compound	symmetry	case	theory	calculated energy gap [eV]
V4Au2CN	P-3m1	-	DFT-HSE06	0.00
BaWAs$_{3}$	C2/m	pressure: 4.5 GPa	r2SCAN+SOC	0.00